Calculations on the gas-phase dissociation PH2(NHtBu)⁺ → PH2 + NHtBu⁺ (rearranged) with ωB97M-V//ωB97X-D3(BJ) (remark: not checked against measurements) yield a 0 K dissociation energy of 0.10 eV. With ωB97M-V//ωB97X-D3(BJ), we obtain for the gas-phase dissociation SiHFClI⁻ → SiHFI⁻ + Cl (remark: not checked against measurements) a 0 K dissociation energy of 3.09 eV. Calculations on the GeHBr2⁺ + H dissociation pathway of isolated GeH2Br2⁺ with ωB97M-V//ωB97X-D3(BJ) (remark: not checked against measurements) yield a 0 K dissociation energy of 1.17 eV. With ωB97M-V//ωB97X-D3(BJ), we obtain for the gas-phase reaction SiHBr3⁻ → SiBr3 + H⁻ (remark: not checked against measurements) a 0 K dissociation energy of 3.90 eV. With ωB97M-V//ωB97X-D3(BJ), we obtain for the gas-phase reaction MoSF3⁻ → MoSF2 + F⁻ (remark: not checked against measurements) a 0 K dissociation energy of 3.93 eV. With ωB97M-V//ωB97X-D3(BJ), we obtain for the gas-phase dissociation SnH2Et2⁺ → SnHEt2 + H⁺ (remark: not checked against measurements) a 0 K dissociation energy of 8.16 eV. With ωB97M-V//ωB97X-D3(BJ), we obtain for the gas-phase dissociation SbH2(OiPr)⁺ → SbH(OiPr) + H⁺ (remark: not checked against measurements; the ion is at best metastable) a 0 K dissociation energy of 7.39 eV. Calculations on the gas-phase dissociation SiMeBr2⁻ → SiBr2 + CH3⁻ with ωB97M-V//ωB97X-D3(BJ) (remark: not checked against measurements) yield a 0 K dissociation energy of 4.38 eV. With ωB97M-V//ωB97X-D3(BJ), we obtain for the gas-phase dissociation SiCl⁺ → Si + Cl⁺ (remark: not checked against measurements) a 0 K dissociation energy of 10.33 eV. Calculations on the gas-phase dissociation Ta(NtBu)(NMe2)2⁺ → Ta(NtBu)(NMe2) + NMe2⁺ with ωB97M-V//ωB97X-D3(BJ) (remark: not checked against measurements; a ground state's spin is unsure; the ion is taken intact, though it has a lower isomer) yield a 0 K dissociation energy of 6.81 eV. Calculations on the gas-phase dissociation Mo(NtBu)(NH2)2⁻ → Mo(NtBu)(NH2)⁻ + NH2 with ωB97M-V//ωB97X-D3(BJ) (remark: not checked against measurements) yield a 0 K dissociation energy of 3.37 eV. Calculations on the gas-phase dissociation LaCl2Br⁻ → LaClBr⁻ + Cl with ωB97M-V//ωB97X-D3(BJ) (remark: not checked against measurements) yield a 0 K dissociation energy of 5.48 eV.